Calculations on the reaction [C2H3O2]* + HfCp2Me2 → Me* + [C2H3O2]Hf(C5H5)2Me* (HfCp2Me2 = bis(cyclopentadienyl)dimethylhafnium) at a full inhibitor layer of acetic acid (bound by AcOH + OH* → C2H3O2* + H2O; 6.7 per nm²), less one molecule per cell, on amorphous HfO2 with 6.7 OH/nm² (1.19 nm² cell) with r2SCAN+rVV10 (remark: an unconfirmed saddle; one patch of a glass that a learned potential made) yield a Bader charge of the reacting O atom at the transition state of -1.30 e and a Bader charge of the reacting C atom at the transition state of -0.46 e.
Calculations on the etch step (*O)SiF3 + HF(g) + HF(g) → *OH + HF(g) + SiF4(g) (HF breaking the last Si-O back bond, with a second HF as the proton's relay; once the site has reacted with 1 HF) on α-quartz SiO2(0001) with 9.7 F per nm² (1.44 nm² cell) with r2SCAN+rVV10 (remark: the saddle covers only a later part of the step; charges from the smooth valence density) yield a Bader charge of the reacting O atom at the transition state of -1.59 e and a Bader charge of the reacting Si atom at the transition state of 3.31 e.
With r2SCAN+rVV10, we obtain for the reaction Mo(cht)(CO)3 → Mo(cht)(CO)2* + CO (Mo(cht)(CO)3 = tricarbonyl(cycloheptatriene)molybdenum) at a full inhibitor layer of (dimethylamino)trimethylsilane (bound by SiMe3(NMe2) + H* → SiC3H9* + C2H7N; 2.7 per nm²) on amorphous Al2O3 with 7.2 OH/nm² (1.11 nm² cell) (remark: a spectator ligand has slipped on or left its metal; one patch of a glass that a learned potential made; the slab has a lower form) a Bader charge of the reacting O atom at the transition state of -1.46 e, a Bader charge of the reacting Mo atom at the transition state of 1.42 e and a Bader charge of the reacting C atom at the transition state of 1.16 e.